Formula, Space group, Case, Functional, Remark, Computed band gap [eV], experiment
NaLi2Lu3Rh3Sb3, Imm2, -, SCAN, -, 0.34, -
(110)-oriented ZrTi2Mn surface, P4/mmm, 8.5-Å-thick slab, DFT-HSE06, -, 0.00, -
Fe2Co2PtNi, P-3m1, "(10-10) surface, 10.5 Å film", WC, -, 0.00, -
ZrSnPtSe4S2, Cm, -, MS1, -, 1.00, -
UMn4P2, P4_2/mnm, -, DFT-HSE06, -, 0.00, -
(110)-oriented BaAs2Te2Se6 surface, P-1, 8.6-Å-thick slab, HSEsol, -, 1.72, -
VIr8, I4/mmm, "(100) surface, 8.1 Å film", optB88-vdW, -, 0.00, -
RhMnSe4, P-1, -, DFT-HSE06, -, 0.00, -
(100)-oriented Cs2TiBr5I surface, I4mm, 3.8-Å-thick slab, DFT-HSE06, -, 2.60, -
(001)-oriented CrPd2Au6 surface, C2/m, 12.1-Å-thick slab, DFT-HSE06, not the ground state, 0.00, -
(10-10)-oriented Sc3Pt4In surface, R-3m, 4.0-Å-thick slab, r2SCAN+SOC, -, 0.00, -
(10-10)-oriented LaPdHg surface, P-62m, 20.0-Å-thick slab, DFT-HSE06, -, 0.00, -
MoNiB2, -, "(001) film, roughly 13 angstroms thick, using the ordered phase's crystallographic axes, outermost nickel atoms replaced by iridium", HSE12, -, 0.00, -
CdO (cadmium oxide), P6_3/mmc, "(10-11) slab, 8.2-Å-thick slab", DFT-HSE06, -, 1.53, bulk CdO (Fm-3m): optical gap 2.3 eV (direct)
Ag3AuCd2O8, P-1, -, DFT-HSE06, -, 2.20, -
(110)-oriented Hf2FeCu surface, Fm-3m, 8.9-Å-thick slab, DFT-r2SCAN, -, 0.00, -
(110)-oriented Zr5RuCo4 surface, P4/mmm, 9.0-Å-thick slab, DFT-HSE06, -, 0.00, -
NaH3O2, Pbca, "sheet, layer count 1", HSE06+D3, -, 5.82, -
CaHfO3 (calcium hafnate), R-3, "(10-11) slab, 9.1-Å-thick slab", HSEsol, -, 4.92, -
(001)-oriented TiPd4 surface, I4/m, 3.8-Å-thick slab, r2SCAN+SOC, -, 0.00, -
Ba5Zn4Ga, P4/mmm, -, DFT-r2SCAN, -, 0.00, -
PbGeSi7C, Pm, -, DFT (LDA), -, 0.00, -
Zr3Sn, Cmcm, -, DFT-HSE06, -, 0.00, "Zr3Sn (A15, Pm-3n): band gap 0 eV (a metal, no gap)"
(010)-oriented Sc2SbBi surface, Pbcm, 10.8-Å-thick slab, optB88-vdW, -, 0.00, -